At the HSE06 level, V_O defect in the interface region of HfSiO4 on Si(001) (d = 2.7 Å into a-HfSiO4 from interface #1, Si(001) (upper face)/HfSiO4, site CN = 2 (Hf) + 1 (Si)) (remark: one site in one model; includes a wider rearrangement of the stack; not converged with the cell's size; a lower structure may be missing; this method missed its lab check) shows a transition level above valence band of Si (+2/0) of 0.77 eV, a transition level below conduction band of Si (+2/0) of 0.35 eV, a transition level above valence band of amorphous HfSiO4 (+2/0) of 3.60 eV and a transition level below conduction band of amorphous HfSiO4 (+2/0) of 2.30 eV.
At the G0W0@ωB97X-D3(BJ)//ωB97X-D3(BJ) level, gaseous Mo(EtCp)2H2 (name: bis(ethylcyclopentadienyl)dihydridomolybdenum) (remark: not checked against measurements) shows a binding energy of occupied level 19 (counted from the highest, with levels of like energy grouped) of 20.2 eV, a binding energy of occupied level 20 (counted from the highest, with levels of like energy grouped) of 22.3 eV, a binding energy of occupied level 21 (counted from the highest, with levels of like energy grouped) of 24.5 eV and a binding energy of occupied level 22 (counted from the highest, with levels of like energy grouped) of 26.8 eV.